r²SCAN run on Ta-V-Pt compound Ta5VPt2 in P-4m2 finished: computed band gap = 0.00 eV
HSE run on ZrTe3Se in Ama2 finished: bulk elastic modulus = 32 GPa
HSE run on Cr4Fe2AlGa in Pmmn finished: mean density of states in a window of roughly ±0.4 eV centred on EF = 0.427 states/eV per atom
SCAN+rVV10 run on magnesium cadmium zinc selenide (MgCdZnSe3) in P63mc finished: cell volume per atom = 25.5 A^3/atom
mBEEF run on Sc2NiAlO6 in R3 (remark: doubtful: it includes the strain energy of another functional's geometry) finished: ΔEf = -2.92 eV atom⁻¹
r²SCAN run on Ta-Ru-Co compound TaRu2Co in Pmm2 finished: mean density of states in a window of roughly ±0.2 eV centred on EF = 1.021 states/eV per atom
r2SCAN+D3(BJ) run on molybdenum tungsten sulfide (MoW2S8) in P-3m1 (remark: doubtful: it relaxed to a cell whose proportions differ from the given one's by over 8%) finished: ΔEf = -0.35 eV atom⁻¹
RPA@r2SCAN run on Zn2GaPN4 in I-4 (remark: doubtful: it includes the strain energy of another functional's geometry) finished: ΔEf = -0.54 eV atom⁻¹